| Compound | System | Functional | Remark | Enthalpy at 298 K with respect to the infinitely separated reactants [kJ mol⁻¹] |
|---|---|---|---|---|
| the product complex of the gas-phase abstraction MoOF4 + H → MoOF3 + HF | doublet | ωB97M-V//ωB97X-D3(BJ) | not checked against measurements | -200.4 |
| reactant complex of the gas-phase reaction Ru(C2H5)Cp(CO) + Si(OOH)(OSiH3)3 → RuH(OOSi(OSiH3)3)(C2H5)Cp(CO) | singlet; second reactant: a molecular model of a hydroperoxide; surface modeled: silica | ωB97M-V//ωB97X-D3(BJ) | not checked against measurements | -48.5 |